Simulation summary

Formula & Case & Theory & Remark & Minimum energy thermochemically required for the reaction at 0 K [eV] \\
\hline
the gas-phase dissociative electron attachment e⁻ + ScCl3(PMe3) → ScCl2(PMe3) + Cl⁻ & - & B2GP-PLYP-D3(BJ)//ωB97X-D3(BJ) & not checked against measurements & 2.07 \\
the gas-phase dissociative electron attachment e⁻ + YCp2(SH) → YCp2⁻ + SH & - & B2GP-PLYP-D3(BJ)//ωB97X-D3(BJ) & not checked against measurements & 4.02 \\
gas-phase ion-pair formation e⁻ + TeH(NEt2) → Te(NEt2)⁺ + H⁻ + e⁻ & - & PBE0-D3(BJ)//ωB97X-D3(BJ) & not checked against measurements; a ground state's spin is unsure & 9.08 \\
gas-phase dissociative electron attachment e⁻ + S(OiPr)2 → S(OiPr) + OiPr⁻ & - & PBE0-D3(BJ)//ωB97X-D3(BJ) & not checked against measurements & 1.00 \\
gas-phase dissociative ionization e⁻ + VCl3(SMe) → VCl3 + SMe⁺ (rearranged) + 2 e⁻ & - & B2GP-PLYP-D3(BJ)//ωB97X-D3(BJ) & not checked against measurements & 10.62 \\
gas-phase ion-pair formation e⁻ + Zr(NMe2)(OH) → Zr(OH)⁻ + NMe2⁺ (rearranged) + e⁻ & - & CCSD(T)//ωB97X-D3(BJ) & not checked against measurements; a ground state's spin is unsure & 9.03 \\
dissociative attachment process e + Nb(CF$_{3}$)Cl$_{4}$ → Cl + Nb(CF$_{3}$)Cl$_{3}$⁻ in the gas phase & - & r²SCAN-D4//ωB97X-D3(BJ) & not checked against measurements & 0.57 \\
the gas-phase dissociative electron attachment e⁻ + Pt(MeCp)HMe2 → Pt(MeCp)HMe⁻ + CH3 & - & r²SCAN-D4//ωB97X-D3(BJ) & not checked against measurements & 0.67 \\
dissociative attachment process e + NbF$_{2}$Cl$_{3}$ → F + NbFCl$_{3}$⁻ in the gas phase & - & CCSD(T)//ωB97X-D3(BJ) & not checked against measurements; a large triples correction & 2.46 \\
gas-phase dissociative ionization e⁻ + SbCl3(OMe2) → SbCl3 + Me2O⁺ + 2 e⁻ & - & ωB97M-V//ωB97X-D3(BJ) & not checked against measurements & 10.14 \\
electron-attachment-induced ligand dissociation of gaseous WCl$_{5}$(py) into WCl$_{5}$⁻ and py & py: pyridine & PBE0-D3(BJ)//ωB97X-D3(BJ) & not checked against measurements & -1.99 \\
the gas-phase dissociative ionization e⁻ + Cr(CO)4(SMe2) → Cr(CO)3(SMe2) + CO⁺ + 2 e⁻ & - & B2GP-PLYP-D3(BJ)//ωB97X-D3(BJ) & not checked against measurements & 15.95 \\
gas-phase dissociative ionization of the WCl$_{5}$–pyridine complex to WCl$_{5}$⁺, free neutral pyridine and 2 electrons & py: pyridine & PBE0-D3(BJ)//ωB97X-D3(BJ) & not checked against measurements & 9.85 \\
gas-phase dissociative ionization e⁻ + CrCp(CO)2(NO) → CrCp(CO)2 + NO⁺ + 2 e⁻ & - & r²SCAN-D4//ωB97X-D3(BJ) & not checked against measurements; the double hybrid and the other functionals disagree & 12.85 \\
gas-phase dissociative electron attachment e⁻ + TiF3(NMe2) → TiF2(NMe2) + F⁻ & - & CCSD(T)//ωB97X-D3(BJ) & not checked against measurements; some of this molecule's thresholds have a large triples correction & 2.60 \\
gas-phase ion-pair formation e⁻ + TeCl(NHtBu) → TeCl⁻ + NHtBu⁺ (rearranged) + e⁻ & - & r²SCAN-D4//ωB97X-D3(BJ) & not checked against measurements & 4.90 \\